Computed values

## the reaction SiH2F2* → SiH2F* + F* on Si-terminated Mo3Si(110)
rev-vdW-DF2 results
remark: this method missed its lab check
activation energy from the adsorbed reactant: 0.68 eV
E_a,app (from the gas-phase reactant): -0.78 eV

## gas-phase reaction TaCl4(OEt) → TaCl3(OEt) + Cl
r2SCAN-D4//PBE0-D3(BJ) results
BDE at 298 K: 389.0 kJ mol⁻¹

## V_O + N near the interface of a-Al2O3 on a-InGaZnO4, in the amorphous Al2O3, 1.2 Å away from interface 1
hybrid DFT (HSE06) results
remark: one site in one model; the glass itself may hold the carrier; this method missed its lab check
(0/-1) charge transition level above the a-InGaZnO4 VBM: 2.25 eV

## gaseous SnMe(OMe), name: methoxo(methyl)tin
ωB97M-V//ωB97X-D3(BJ) results
lowest-energy spin multiplicity: 1

## amorphous InGaZnO4 of low density (4.75 g/cm³), O atom (bonded to 1 In, 1 Ga and 2 Zn; 3.41 Å from the defect) at an O vacancy (charge 0; the missing O was bonded to 1 Ga and 2 Zn; nearest metals Ga at 1.5 Å, Zn at 1.7 Å, Zn at 2.8 Å, In at 3.1 Å and Ga at 3.6 Å)
HSE06 on r2SCAN geometries results
remark: such values missed their lab check; a learned potential made the glass
¹⁷O QCC (C_Q): 2.81 MHz

## noncrystalline SiO2 surface with 4.1 OH per 100 Å², etch step (*O)2SiF2 + PF5(g) → (*O)SiF3 + *OPF4 (PF5 breaking the Si-O back bond; once the site has reacted with 1 HF), at the Si atom initially bonded to two F (1.57, 1.58 Å) and two O (1.59, 1.61 Å), 1.59 Å bond cleaved, 1.45 nm² surface cell
r2SCAN+rVV10 results
remark: one patch of a glass that a learned potential made; one site of one small amorphous model; the surface is metastable, as it has a lower form
Si-F distance at the transition state (a bond that the reaction forms): 1.80 Å
O-P distance at the transition state (a bond that the reaction forms): 1.76 Å
scissile F–P bond length in the transition structure: 1.82 Å
scissile Si–O bond length in the transition structure: 1.89 Å

## monoclinic HfO2 (P21/c), Al on Hf's site next to N on O's site, charge +2, at a 3-fold site of O, C1 symmetry, local vibrational mode: the only one
HSE06 at r2SCAN's lattice results
remark: its lab check passed, but had no case like this
harmonic vibrational frequency: 1043 cm-1

## one Rh interstitial in organosilicate glass (SiCOH) with one CH3 per Si, E_F = E_g/2 above the VBM
DD-PBE0 on r2SCAN geometries results
remark: not checked against measurements; the glass is a bond-switching model; this method may prefer other sites
thermodynamically stable charge state: 1 e

## bare anatase TiO2(101), ordered monolayer of the phosphonic acid C18H39O3P (R-PO(OH)2 → RPO3H* + H*, R = octadecyl, H* on a surface anion), 5.17 molecules per nm², 2 per cell
optB88-vdW on rev-vdW-DF2 geometries results
remark: this kind of calculation missed its lab check; such changes were mostly too negative; protons moved, so the layer isn't quite the equation's product
vacuum level shift ΔE_vac on coating, excluding band bending: -1.45 eV

## hydroxylated monoclinic ZrO2 (-111) slab, 4.5 bridging OH per nm², 0.8 OH per nm² replaced by Cl, simulation cell with a 1.33 nm² cross-section parallel to the surface
r2SCAN+rVV10 results
remark: from a provisional projection
initial-state average ICOHP of the back bonds to O left unbroken, for surface Zr that gains 1 added Cl neighbors: -3.87 eV
⟨ICOHP⟩ of intact Zr–O backbonds, after modification, surface Zr with 1 added Cl: -4.00 eV

## Ta (tantalum) (Im-3m), silicon diffusion by exchange with a vacancy, replacing tantalum, with a tantalum-site vacancy as its partner
DFT (r2SCAN) results
net atomic charge of Si from Bader analysis, lowest-energy state: -1.24 e
Si magnetic moment in the lowest-energy configuration: 0.0 μB
relaxation volume in the lowest-energy state: -13.2 Å^3
nearest silicon-tantalum separation in the lowest-energy state: 2.79 Å

## non-crystalline In–Ga–Zn oxide with [In]:[Ga]:[Zn] = 1:2:1, Ga atom (bonded to 4 O; 3.85 Å from the defect) at an O vacancy holding two H (charge +2; as one H on metal and a hydroxyl; the missing O was bonded to 2 In, 1 Ga and 1 Zn; nearest metals Zn at 2.0 Å, Ga at 2.1 Å, In at 2.5 Å, In at 2.9 Å and Ga at 3.2 Å)
HSE06 on r2SCAN geometries results
remark: such values missed their lab check; a learned potential made the glass; the sign means little, as η is near 1
gallium-71 quadrupolar coupling C_Q: 18.4 MHz

## gaseous SiFI2, name: fluorodiiodosilyl radical
r2SCAN-D4//ωB97X-D3(BJ) results
adiabatic IE: 7.66 eV

## one excess H2O in molecular or dissociated (2 OH) form in a-InGaZnO (In/Ga/Zn = 1/1/4), at a site beside a void where it rests at charge 0 as two hydroxyls, with O bonded to In at 2.12 Å, In at 2.23 Å, and O bonded to Zn at 1.97 Å, In at 2.20 Å, Zn at 2.43 Å
hybrid DFT (HSE06) results
remark: a learned potential made the glass; not checked against measurements, and a related check on crystals missed; one site in one model; includes a lasting rearrangement of the glass
ΔE(molecule → 2 OH): -0.57 eV

## non-crystalline In–Ga–Zn oxide with [In]:[Ga]:[Zn] = 3:2:1, Ga atom (bonded to 4 O; 3.66 Å from the defect) at interstitial H (charge +1; as a hydroxyl; nearest metals Ga at 2.4 Å, Ga at 2.7 Å, In at 2.8 Å, Ga at 3.1 Å and Ga at 3.4 Å)
DFT (r2SCAN) results
remark: not checked against measurements; a learned potential made the glass; without the cell's charged background, about 0.2 eV higher per unit of positive charge; with the core hole its sign may differ
Ga 1s BE shift (initial state only) vs. mean Ga BE of the defect-free film: 0.82 eV
defect-induced initial-state shift in the Ga 1s binding energy of the same atom: 0.06 eV

## zinc-blende InP (F-43m), interstitial Al, charge +3
DFT-PBEsol results
Al–P interatomic distance (4 closest P neighbours): 2.45 Å
Al–P stretching force constant for the 4 nearest P neighbors: 3.3 eV/Å²
Al–In interatomic distance (6 closest In neighbours): 3.15 Å
Al–In stretching force constant for the 6 nearest In neighbors: 1.9 eV/Å²

## the Wulff shape of tetragonal (P42/nmc) Hf0.5Zr0.5O2, indexed on the primitive cell, with water at a chemical potential of -1.0 eV from a free molecule's energy at 0 K, built from the faces (001), (100), (101), (110), (112)
r2SCAN+rVV10 results
remark: not checked against measurements
area share of the (101) faces: 21 %
area share of the (001) faces: 7 %
area share of the (110) faces: 30 %
area share of the (100) faces: 8 %
area share of the (112) faces: 34 %

## gas-phase oxidative-addition pathway from Pt(CH3)2 + H2O to PtH(CH3)2(OH)
CCSD(T)//ωB97X-D3(BJ) results
remark: the same calculation in ωB97M-V missed its lab check on activation energies; its basis overbinds saddles with such heavy atoms, so the barrier is probably too low
singlet TS enthalpy relative to isolated reactants (T = 298 K): 67.7 kJ mol⁻¹

## fragmentation of an isolated SnO(OH)2 molecule into SnO(OH)⁻ and OH upon electron attachment
B2GP-PLYP-D3(BJ)//ωB97X-D3(BJ) results
remark: not checked against measurements
thermochemical reaction threshold ΔE(0 K): 0.08 eV

## gaseous ScCp2(NH2)
PBE0-D3(BJ) results
dipole moment: 0.20 D
energy of the highest occupied molecular orbital: -6.50 eV
calculated energy difference between the LUMO and the HOMO: 5.38 eV
ZPE: 508.9 kJ mol⁻¹
standard molar entropy S°_m(298 K): 444 J/(mol K)
harmonic vibrational frequency of the most intense IR band: 800 cm-1

## lanthanum-doped wurtzite Al0.75Sc0.25N (12.5% of cation sites), zero external stress, random alloy modelled by one Al30Sc12La6N48 SQS
DFT (LDA) results
longitudinal acoustic velocity along c (open circuit): 7.76 km/s

## homogeneous gas reaction in which Ti(CH3)Cl3 and Si2H6 swap ligands to yield TiH(CH3)Cl2 and SiH3SiH2Cl
ωB97X-D3(BJ) results
S(products) − S(reactants) at 298 K and 1 bar: 33.0 J/(mol K)
zero-point energy correction to the reaction enthalpy: -4.0 kJ mol⁻¹

## atomic Cl adsorbed on a free monolayer of MoSe2, adsorbate surface density 0.66 × 10¹⁸ m⁻²
rev-vdW-DF2//r2SCAN+rVV10 results
remark: not checked against measurements
ΔE_ads (negative means binding): -1.15 eV
binding energy relative to ½ Cl2 (negative = more stable than ½ Cl2): 0.27 eV

## Cu2O(100) with 5.6×10¹⁴ cm⁻² bridging OH (copper native oxide model), reaction [C2H3O2]* + Ru(tmm)(CO)3 → [C2H3O2]Ru(tmm)(CO)2* + CO (Ru(tmm)(CO)3 = tricarbonyl(trimethylenemethane)ruthenium) at a full inhibitor layer of acetic acid (bound by AcOH + OH* → C2H3O2* + H2O; 5.6 per nm²), cell footprint 1.43 nm²
optB88-vdW//r2SCAN+rVV10 results
remark: not checked against measurements
reaction energy with the products still adsorbed, referenced to the separated reactants: 0.63 eV

## W (tungsten) (Im-3m), Rh_W at the (112) CTB
DFT (r2SCAN) results
remark: not checked against measurements
E_seg at the site nearest the fault plane, negative for binding: -0.607 eV
segregation energy at the lowest-energy site near the fault (negative = bound): -0.770 eV

## the gas-phase dissociative electron attachment e⁻ + AlMe2(NCO) → AlMe2 + NCO⁻
r2SCAN-D4//ωB97X-D3(BJ) results
remark: not checked against measurements
thermochemical reaction threshold ΔE(0 K): 1.93 eV

## H_i in a-In-Ga-O (In:Ga = 1:1), 180-atom supercell, sample 5, E_F at the CBM, referenced to ½H2
DD-PBE0 results
remark: a learned potential made the glass; not checked against measurements; includes a lasting rearrangement of the glass
formation energy E_f at the most favorable site for OH with two neighboring trapped electrons at charge -1: -0.15 eV

## α-alumina, nitrogen at an interstitial site (N_{i}), charge -1, C1 symmetry, local vibrational mode: the highest of 2, mainly a stretch of O-N
HSE06 at r2SCAN's lattice results
remark: its lab check passed, but had no case like this
harmonic vibrational frequency: 1080 cm-1

## gaseous WF3, name: tungsten trifluoride
ωB97M-V//ωB97X-D3(BJ) results
proportion of W 6s character in the extra electron's orbital in the optimised anion structure: 52 %
proportion of W 5d character in the extra electron's orbital in the optimised anion structure: 44 %
root-mean-square orbital radius r_rms of the excess electron (relaxed anion): 2.0 Å

## AlHCl2 adsorbed on Ru(0001)
detailed balance with unit sticking on RPBE//rev-vdW-DF2 results
remark: the same calculation in rev-vdW-DF2 missed its lab check on binding energies
log10 of the rate constant for desorption in s⁻¹ at 200 °C: -4.2
log10 of the rate constant for desorption in s⁻¹ at 300 °C: -0.6
log10 of the rate constant for desorption in s⁻¹ at 400 °C: 1.9

## bare Ir(111) surface, C atom (bonded to 3 H and C) of intact adsorbed (1,3-cyclohexadiene)(methylcyclopentadienyl)iridium, adsorbed at a surface density of 0.98 × 10¹⁴ per cm²
r2SCAN ΔSCF on r2SCAN+rVV10 geometries results
remark: its lab check passed, but had no case like this; partly dissociated, with a bond stretched by over 18%
BE(C 1s) relative to the Fermi edge with single-line experimental calibration: 284.64 eV

## bare NiAl(110), O atom (bonded to C, and to Al of the surface) of intact adsorbed CF3COOH, coverage 1.08 per nm²
RPBE ΔSCF on r2SCAN+rVV10 geometries results
remark: its lab check passed, but had no case like this
BE(O 1s) relative to the Fermi edge with single-line experimental calibration: 530.79 eV